GaN(0001) with three NH2 and one NH3 per four outermost Ga atoms, one on each, O atom (in C5HF6O2, which has no bond to the surface; bonded to C; accepting an H bond from N; one of 2 alike) of reacted hexafluoroacetylacetone (enol) (split into C5HF6O2 (with no bond to the surface) and H (on N)), adsorbate coverage of 0.95 per nm²
functional: HSE06 ΔSCF on r2SCAN+rVV10 geometries
remark: not checked against measurements; the slab has an unscreened polarization field; other products may be lower
core-level O 1s binding-energy shift relative to O bonded to C in gaseous Hhfac: -3.72 eV

amorphous In-Ga-Zn oxide (In:Ga:Zn = 3:1:1), O atom (of those within 4 Å) whose 1s level changes most at an O vacancy holding one H (charge +1)
functional: LAK ΔSCF on r2SCAN geometries
remark: not checked against measurements; a learned potential made the glass; without the cell's charged background, about 0.2 eV higher per unit of positive charge; some sites include a lasting rearrangement of the glass
site-averaged O 1s CLS (24 sites, site BE minus mean O BE in the defect-free film): 0.12 eV
Eb(O 1s, lowest of 24 sites) − Eb(O 1s, defect-free film mean): -0.71 eV
O 1s binding energy minus its mean over O atoms in the defect-free film, highest of 24 sites: 1.08 eV
O 1s core-level binding energy shift relative to the O average in the defect-free film, averaged over the 5 sites bonded to 2 In and 2 Zn: 0.00 eV
mean O 1s core-level binding-energy shift over the 3 sites bonded to 3 In (relative to the O mean in the defect-free film): -0.39 eV
O 1s core-level binding energy shift relative to the O average in the defect-free film, averaged over the 4 sites bonded to 3 In and 1 Ga: 0.59 eV

amorphous In-Zn mixed oxide with a molar In-to-Zn ratio of 2:1, O atom (of a hydroxyl; neighbours Zn at 1.96 Å (which has 4 O), Zn at 2.06 Å (4 O), In at 2.24 Å (5 O); H at 0.979 Å; 0.98 Å from the defect) at interstitial H (charge -1; as a hydroxyl; nearest metals Zn at 2.2 Å, In at 2.3 Å, In at 2.4 Å, In at 2.6 Å and Zn at 2.7 Å)
functional: r2SCAN ΔSCF
remark: a learned potential made the glass; it may ionize in a larger cell; metals trap two of the electrons, and in HSE06 such forms are almost never as stable as charge +1; includes a lasting rearrangement of the glass; without the cell's charged background, about 0.2 eV higher per unit of positive charge
O 1s XPS binding energy shift vs. the mean over O atoms in the defect-free film: 1.69 eV

amorphous InGaZnO4 of low density (5.24 g/cm³), O atom (neighbours Ga at 1.80 Å (which has 4 O), Zn at 1.96 Å (2 O), In at 2.07 Å (6 O); 2.76 Å from the defect) at an O vacancy with one H 2.4 Å away (charge -1; as H on metal; the missing O was bonded to 1 Ga and 2 Zn; the metals nearest to the vacant site are Zn at 1.5 Å, Ga at 1.6 Å, Zn at 1.6 Å, Zn at 3.5 Å and Ga at 3.6 Å)
functional: r2SCAN ΔSCF
remark: not checked against measurements; a learned potential made the glass; metals trap two of the electrons, and in HSE06 such forms are almost never as stable as charge +1; without the cell's charged background, about 0.2 eV higher per unit of positive charge
O 1s XPS binding energy shift vs. the mean over O atoms in the defect-free film: -0.46 eV

non-crystalline HfO2 layer over a non-crystalline InGaZnO4 underlayer, O atom (bonded to 1 Zn at 1.95 Å and 2 In at 2.01 to 2.06 Å; 5.6 Å from the defect's centre; 4.5 Å into the amorphous InGaZnO4 from the other interface) at an O vacancy (charge 0; 6.3 Å into the amorphous InGaZnO4 from the interface) in a stack
functional: r2SCAN ΔSCF on HSE06 geometries
remark: atoms' shifts narrowly missed their lab check; one small model of the interface; includes a wider rearrangement of the stack
EB(O 1s, with defect) − EB(O 1s, same atom without defect): -0.09 eV

β-Ga2O3, C–Be complex (CO–BeGa), charge +3, on the Ga site with 6 O at 1.94 to 2.07 Å and the O site with 4 Ga at 1.87 to 2.07 Å, atom: O with 1 C at 1.30 Å and 1 Ga at 1.95 Å, 1.3 Å from the defect
functional: PBEsol ΔSCF on r2SCAN geometries
remark: such values missed their lab check
O 1s BE shift referenced to the same crystallographic site in the pristine host: 2.79 eV
O 1s core-level binding energy shift relative to the average over O sites in the perfect crystal: 2.57 eV

amorphous In-Ga oxide (In:Ga = 1:5), O atom (neighbours Ga at 1.84 Å (which has 4 O), Ga at 1.89 Å (4 O), Ga at 1.95 Å (5 O); 2.39 Å from the defect) at an O vacancy holding one H (charge +1; as H on metal; the missing O was bonded to 4 Ga; nearest metals Ga at 1.9 Å, Ga at 2.2 Å, Ga at 2.3 Å, Ga at 2.5 Å and Ga at 3.3 Å)
functional: LAK ΔSCF on r2SCAN geometries
remark: not checked against measurements; a learned potential made the glass; without the cell's charged background, about 0.2 eV higher per unit of positive charge
O 1s XPS binding energy shift vs. the mean over O atoms in the defect-free film: 0.55 eV

amorphous oxide with a metal composition of In:Ga:Zn = 10:1:1, O atom (of a hydroxyl; neighbours In at 2.15 Å (which has 5 O), In at 2.16 Å (5 O), In at 2.33 Å (6 O); H at 0.968 Å; 0.97 Å from the defect) at interstitial H (charge +1; as a hydroxyl; nearest metals In at 2.7 Å, In at 2.7 Å, In at 2.9 Å, Zn at 3.1 Å and In at 3.1 Å)
functional: r2SCAN ΔSCF
remark: a learned potential made the glass; without the cell's charged background, about 0.2 eV higher per unit of positive charge
O 1s XPS binding energy shift vs. the mean over O atoms in the defect-free film: 1.99 eV

clean monoclinic HfO2(001) slab, O atom (bonded to C, and to Hf of the surface) of intact adsorbed HCOOH, adsorbate coverage of 0.95 per nm²
functional: r2SCAN ΔSCF on r2SCAN+rVV10 geometries
remark: not checked against measurements; the surface is metastable, as it has a lower form; at best metastable, as a reacted form is lower; a bond of the surface opens
O 1s XPS chemical shift referenced to the O atom bonded to C in the free HCOOH molecule: -1.45 eV
initial-state contribution to the O 1s core-level shift relative to O bonded to C in gas-phase HCOOH: 0.73 eV
screening contribution to the O 1s binding energy shift with respect to O bound to C in gaseous HCOOH: -2.18 eV

hydroxylated hexagonal La2O3(0001), with 10.0 OH per nm², surface O atom (bonded to H and 2 La, and to Zr of the adsorbate; donating an H bond to O; 0.1 Å below the adsorbate-free surface's top heavy atom) beside the adsorbed product of the step O-H* + O-Zr(C5H5)(NMe2)2* → (O)2Zr(C5H5)(NMe2)* + HNMe2 (earlier: ZrCp(NMe2)3 binds at O-H and loses NMe2 as HNMe2), coverage 0.83 per nm²
functional: PBEsol ΔSCF on r2SCAN+rVV10 geometries
remark: its lab check passed, but had no case like this; one of several forms of this termination; the surface is metastable, as it has a lower form; the substrate's O line converged slowly; the product may have lower forms; a little less sure, as it converged slowly
O 1s binding energy shift relative to the substrate peak: 2.30 eV

amorphous In-Ga-Zn oxide (In:Ga:Zn = 4:1:1), O atom (neighbours Ga at 1.85 Å (which has 3 O), Ga at 1.85 Å (4 O), In at 2.24 Å (6 O); 2.82 Å from the defect) at interstitial H (charge -1; as H on metal; nearest metals Ga at 1.6 Å, In at 2.0 Å, In at 3.1 Å, In at 3.3 Å and In at 3.4 Å)
functional: HSE06 ΔSCF on r2SCAN geometries
remark: not checked against measurements; a learned potential made the glass; usually not the lowest form at this charge; includes a lasting rearrangement of the glass; without the cell's charged background, about 0.2 eV higher per unit of positive charge
O 1s XPS binding energy shift vs. the mean over O atoms in the defect-free film: 0.70 eV

amorphous oxide with a metal composition of In:Ga:Zn = 3:2:1, O atom (of a hydroxyl; neighbours Ga at 1.97 Å (which has 5 O), In at 2.22 Å (6 O), In at 2.36 Å (6 O); H at 1.007 Å; 1.01 Å from the defect) at interstitial H (charge -1; as a hydroxyl; nearest metals Ga at 2.4 Å, In at 2.7 Å, Ga at 2.8 Å, Ga at 3.0 Å and Ga at 3.0 Å)
functional: r2SCAN ΔSCF
remark: a learned potential made the glass; metals trap two of the electrons, and in HSE06 such forms are almost never as stable as charge +1; without the cell's charged background, about 0.2 eV higher per unit of positive charge
O 1s XPS binding energy shift vs. the mean over O atoms in the defect-free film: 1.02 eV